compound	case	method	remark	result
clean (111) surface of platinum	inhibitor layer of acetic acid (bound by AcOH → C2H3O2* + ½ H2), surface cell area 1.67 nm²	optB88-vdW//r²SCAN+rVV10	r2SCAN+rVV10 missed its lab check on layers' densities and losses	full-layer coverage, until sites run out or further molecules gain over 0.5 eV less than the first 7.2 molecules per nm²
amorphous Si3N4 with 4.3 NH2 and 4.3 NH per nm²	inhibitor layer of hexanethiol (bound by HexSH → C6H13S* + H*, opening a bond of the surface), 1.16 nm² cell	HSE06-D3(BJ)//r²SCAN+rVV10	r2SCAN+rVV10 missed its lab check on layers' densities and losses; one patch of a glass that a learned potential made; sensitive to the site; the slab has a lower form; this layer may not form	full-layer coverage, until sites run out or further molecules gain over 1.0 eV less than the first 2.6 molecules per nm²
a-Al<sub>2</sub>O<sub>3</sub> with a surface OH coverage of 7.2 per nm²	inhibitor layer of tris(dimethylamino)(methyl)silane (bound by SiMe(NMe2)3 + H* → SiC5H15N2* + C2H7N), surface cell area 1.11 nm²	ωB97M-V//r²SCAN+rVV10	r2SCAN+rVV10 missed its lab check on layers' densities and losses; one patch of a glass that a learned potential made; the full layer is bonded otherwise than a lone molecule; the slab has a lower form	full-layer coverage, until sites run out or further molecules gain over 0.7 eV less than the first 1.8 molecules per nm²
bare Ru(0001)	inhibitor layer of diethyl sulfide (bound by Et2S → C2H5S* + C2H5*), 1.57 nm² cell	r²SCAN+rVV10	this method missed its lab check on layers' densities and losses; this form may be reached only by further steps	full-layer coverage, until sites run out or further molecules gain over 1.7 eV less than the first 2.5 molecules per nm²
a-InGaZnO<sub>4</sub> with a surface OH coverage of 6.9 per nm²	inhibitor layer of butanethiol (bound by BuSH + OH* → C4H9S* + H2O), surface cell area 1.16 nm²	HSE06-D3(BJ)//r²SCAN+rVV10	r2SCAN+rVV10 missed its lab check on layers' densities and losses; one patch of a glass that a learned potential made; the slab has a lower form	full-layer coverage, until sites run out or further molecules gain over 1.0 eV less than the first 5.2 molecules per nm²
native oxide of tungsten, modeled as amorphous WO<sub>3</sub> with 4.1 OH per nm²	inhibitor layer of 3-hexyne (bound by hexyne + H* → C6H11*), surface cell area 1.46 nm²	rev-vdW-DF2//r²SCAN+rVV10	r2SCAN+rVV10 missed its lab check on layers' densities and losses; one patch of a glass that a learned potential made	full-layer coverage, until sites run out or further molecules gain over 0.5 eV less than the first 2.7 molecules per nm²
clean (110) surface of molybdenum	inhibitor layer of 1-octanethiol (bound by OctSH → C8H17S* + ½ H2), surface cell area 1.54 nm²	r²SCAN+rVV10	this method missed its lab check on layers' densities and losses	full-layer coverage, until sites run out or further molecules gain over 2.0 eV less than the first 5.9 molecules per nm²
amorphous SiO2 with 4.1 OH per nm²	inhibitor layer of 1,3-diisopropylimidazol-2-ylidene (bound by IiPr + H* → C9H17N2*), 1.45 nm² cell	r²SCAN+rVV10	this method missed its lab check on layers' densities and losses; one more molecule would fit; one patch of a glass that a learned potential made; the slab has a lower form	full-layer coverage, until sites run out or further molecules gain over 0.6 eV less than the first 0.7 molecules per nm²